{"formula": "clean (100)-oriented tungsten surface", "case": "one impact of a neutral 8 eV He atom, normally incident, aimed 1.86 Å from one top-layer W atom and 1.99 Å from another, substrate temperature 0 K, depths relative to the highest substrate atom, negative above it", "xc": "r²SCAN molecular dynamics", "remark": "one trajectory, not a mean", "potential energy change at 102.7 fs [eV]": 0.77}
{"formula": "clean (100) surface of silicon with buckled dimers in a p(2×2) arrangement", "case": "one impact of a neutral 15 eV Ar atom, perpendicular incidence, nominal impact point 0.1 Å from the topmost Si, incidence axis 0.10 Å from Si in the top layer and 1.82 Å from Si 1.4 Å below that layer, Ts = 0 K, depth zero at the host's topmost atom and increasing into the bulk", "xc": "r²SCAN molecular dynamics", "remark": "one trajectory, not a mean", "potential energy change at 474.9 fs [eV]": 6.58, "potential energy change at 516.9 fs [eV]": 5.59}
{"formula": "α-cristobalite SiO2(101) with 4.9 single silanols per nm²", "case": "recoil ejection of Si(OH) from the surface, single 25.19 eV recoil event, entire Si(OH) fragment knocked perpendicularly away from the surface, initially held by 3 Si–O bonds with its Si atom 1.59 Å lower than the highest atom, lateral cell area 1.63 nm², 0 K", "xc": "r²SCAN molecular dynamics", "potential energy change at 58.25 fs [eV]": 17.38, "potential energy change at 71.58 fs [eV]": 18.28, "potential energy change at 86.33 fs [eV]": 19.51}
{"formula": "clean (0001)-oriented ruthenium surface", "case": "one impact of a neutral 25 eV Ar atom, perpendicular incidence, nominal impact point 0.1 Å from the topmost Ru, incidence axis 0.10 Å from Ru in the top layer and 1.48 Å from Ru 2.0 Å below that layer, Ts = 0 K, depth zero at the host's topmost atom and increasing into the bulk", "xc": "r²SCAN molecular dynamics", "remark": "one trajectory, not a mean", "potential energy change at 1.2 fs [eV]": -0.03, "potential energy change at 7.1 fs [eV]": -0.04, "potential energy change at 13 fs [eV]": 0.07, "potential energy change at 19 fs [eV]": 1.11, "potential energy change at 25.5 fs [eV]": 13.08, "potential energy change at 28.4 fs [eV]": 18.84}
{"formula": "fluorinated monoclinic HfO2(-111) with 18.3 × 10¹⁴ F atoms/cm²", "case": "one impact of a neutral 15 eV Ar atom, incident along the normal, aimed at a point 0.1 Å from the highest atom, which is F, on a line that passes 0.08 Å from F 1.8 Å above the top and 0.69 Å from Hf at the top, slab at 0 K, depths below the host's highest atom, negative above it", "xc": "r²SCAN molecular dynamics", "remark": "the total energy wasn't well conserved; one trajectory, not a mean", "potential energy change at 1.3 fs [eV]": 0.00, "potential energy change at 8.9 fs [eV]": 0.13, "potential energy change at 16.7 fs [eV]": 1.85, "potential energy change at 26.3 fs [eV]": 8.09, "potential energy change at 28.7 fs [eV]": 9.74, "potential energy change at 69.6 fs [eV]": 7.28}
{"formula": "initially bare Cu(111), after adding 9.1 Cl per nm²", "case": "one impact of a neutral 50 eV Ar atom, incident along the normal, aimed at a point 0.1 Å from the middle of the widest gap between the top atoms, on a line that passes 0.09 Å from Cu 0.5 Å below the top and 1.39 Å from Cu 2.5 Å below the top, slab at 0 K, depths below the host's highest atom, negative above it", "xc": "r²SCAN molecular dynamics", "remark": "the pseudopotentials make the closest collision's repulsion too high; one trajectory, not a mean", "potential energy change at 140 fs [eV]": 23.23}
{"formula": "clean (111)-oriented platinum surface", "case": "one impact of a neutral 14.3 eV Xe atom, incidence angle 45° from the surface normal, impact parameters 0.88 and 1.29 Å to two top-layer Pt atoms, slab at 0 K, depth measured from the topmost host atom, positive inward", "xc": "r²SCAN molecular dynamics", "remark": "one trajectory, not a mean", "potential energy change at 88.2 fs [eV]": 6.90, "potential energy change at 96.3 fs [eV]": 4.45, "potential energy change at 142.2 fs [eV]": 3.72, "potential energy change at 185.2 fs [eV]": 4.57, "potential energy change at 206.6 fs [eV]": 4.75, "potential energy change at 249.8 fs [eV]": 4.49}
{"formula": "restructured variant of non-crystalline Si3N4 carrying both NH and F", "case": "one impact of a neutral 25 eV Ar atom, incident along the normal, aimed at a point 0.1 Å from the middle of the widest gap between the top atoms, on a line that passes 0.24 Å from H 1.7 Å below the top and 0.37 Å from N 2.5 Å below the top, slab at 0 K, depths below the host's highest atom, negative above it", "xc": "r²SCAN molecular dynamics", "remark": "the total energy wasn't well conserved; one trajectory, not a mean; a learned potential made the glass", "potential energy change at 1.2 fs [eV]": -0.05, "potential energy change at 7.1 fs [eV]": 0.03, "potential energy change at 13 fs [eV]": 1.08, "potential energy change at 19.7 fs [eV]": 5.28, "potential energy change at 24.3 fs [eV]": 8.23, "potential energy change at 27.8 fs [eV]": 7.93}